amorphous InGaZnO4 (cooled at 270 K/ps), In atom (bonded to 5 O; 2.86 Å from the defect) at an O vacancy holding two H (charge +2; as one H on metal and a hydroxyl; the missing O was bonded to 2 Ga and 1 Zn; nearest metals Ga at 1.8 Å, Zn at 1.9 Å, Ga at 2.4 Å, In at 2.8 Å and Zn at 3.6 Å) by DFT-r2SCAN (remark: not checked against measurements; a learned potential made the glass; includes a lasting rearrangement of the glass; without the cell's charged background, about 0.2 eV higher per unit of positive charge; with the core hole its sign may differ) → initial-state In 1s core-level shift (CLS) from the mean In binding energy in the defect-free film 0.43 eV, In 1s binding energy shift without final-state effects, relative to the same atom in the absence of the defect 0.33 eV